When NbNi (space group No. 123) is calculated with LAK, the formation energy per atom is -0.1 eV per atom. In experiments on NbNi (phase not stated), the formation enthalpy is -45.2 kJ/mol.

We ran HSE06 on Sr2MgSn3 (space group No. 8) and found that its formation energy per atom is -0.5 eV per atom.

We ran SOGGA on V7InN2 (space group No. 123) (remark: doubtful: it includes the strain energy of another functional's geometry) and found that its formation energy per atom is -0.6 eV per atom.

We ran r2SCAN+rVV10 on Sc4RuNi2Zn (space group No. 166) and found that its formation energy per atom is -0.5 eV per atom.

We ran PET-OMat-S (machine-learned potential) on ordered CrCu2Al2.5In1.5 (space group No. 5) and found that its formation energy per atom is 0.1 eV per atom.

When RuPtP (space group No. 216) is calculated with r²SCAN, the formation energy per atom is -0.5 eV per atom.

When ordered SnS0.2Se0.6Te0.2 (space group No. 107) is calculated with PET-OMAD-S (machine-learned potential), the formation energy per atom is -0.4 eV per atom.

When K3SiF7 (space group P4/mbm) is calculated with SevenNet-l3i5 (machine-learned potential), the formation energy per atom is -3.1 eV per atom.

We ran r²SCAN on HfTiPd2Ge4 (space group P4mm) and found that its formation energy per atom is -0.5 eV per atom.

We ran PET-OMat-S (machine-learned potential) on Co4CuSe8 (space group No. 216) and found that its formation energy per atom is -0.3 eV per atom.

We ran PBEsol on Pb5GeSe3S3 (space group No. 123) and found that its formation energy per atom is -0.5 eV per atom.

When Ti2MoSi2 (space group P4/mbm) is calculated with r²SCAN, the formation energy per atom is -0.8 eV per atom.

When CuCoGe (space group P-62m) is calculated with MS-PBEl (remark: doubtful: it includes the strain energy of another functional's geometry), the formation energy per atom is -0.1 eV per atom.

We ran SevenNet-0 (machine-learned potential) on YMn3Zn9 (space group No. 12) (remark: not the ground state) and found that its formation energy per atom is -0.1 eV per atom.

We ran r2SCAN+D3(BJ) on LaFCl2 (space group R3m) and found that its formation energy per atom is -3.4 eV per atom.

We ran PBEsol on HfMoNb (space group P3m1) and found that its formation energy per atom is 0.0 eV per atom.

We ran PBEsol on PtCoNi4 (space group No. 47) and found that its formation energy per atom is 0.0 eV per atom.

When IrCu4Ag4 (space group I4/mmm) is calculated with PBEsol, the formation energy per atom is 0.2 eV per atom.

When Ni4In3 (space group No. 139) is calculated with r²SCAN, the formation energy per atom is 0.0 eV per atom.

When KCu3S2 (space group No. 166) is calculated with MACE-MPA-0 (machine-learned potential), the formation energy per atom is -0.3 eV per atom.

We ran HSE06 on Ti2TaSn (space group P42/mmc) (remark: doubtful: it includes the strain energy of another functional's geometry) and found that its formation energy per atom is -0.2 eV per atom.

We ran PBEsol on EuMgSb (space group I4/mmm) and found that its formation energy per atom is -0.8 eV per atom.

When Mn2FeCo4Ni5 (space group No. 25) is calculated with r²SCAN (remark: doubtful: it includes the strain energy of another functional's geometry), the formation energy per atom is -0.1 eV per atom.

We ran optPBE-vdW on BaAu4Se3 (space group No. 63) (remark: doubtful: it includes the strain energy of another functional's geometry) and found that its formation energy per atom is -0.5 eV per atom.

When AsSe2 (space group No. 166) is calculated with rVV10, the formation energy per atom is 0.0 eV per atom.

When LaCuZn2Si (space group No. 44) is calculated with PET-OMAD-S (machine-learned potential), the formation energy per atom is -0.4 eV per atom.

When HfFeCu4 (space group F-43m) is calculated with SevenNet-l3i5 (machine-learned potential), the formation energy per atom is 0.0 eV per atom.

When PbGe13Si2 (space group No. 156) is calculated with AM05 (remark: doubtful: it includes the strain energy of another functional's geometry), the formation energy per atom is 0.1 eV per atom.

We ran r²SCAN on Mg3HgTi4N8 (space group P1) and found that its formation energy per atom is -1.3 eV per atom.

When CsIBr (space group No. 8) is calculated with r²SCAN, the formation energy per atom is -1.4 eV per atom.

When Al6MoO12 (space group R-3) is calculated with BLYP (remark: doubtful: it includes the strain energy of another functional's geometry), the formation energy per atom is -2.8 eV per atom.

When ordered Cd0.625Hg0.375Se0.75Te0.25 (space group No. 160) is calculated with r²SCAN, the formation energy per atom is -0.5 eV per atom.